First-principles data

Formula, Symmetry, Case, Theory, Remark, Surface formation energy [J/m^2]
Fe3CoNi, P4mm, "(110) surface, 5.2 Å film", GGA-PBEsol, -, 2.78
Ge2HfTiO6, R3m, "(11-20) surface, 5.6 Å film", r²SCAN, -, 0.51
trigonal MgYAl4, P-3m1, "(10-10) facet, 14.3 Å film", HSE, doubtful: it includes the strain energy of another functional's geometry, 1.06
tetragonal Y4ScAs5, I4/m, "(100) facet, 9.0 Å film", BLYP, doubtful: it includes the strain energy of another functional's geometry, 0.68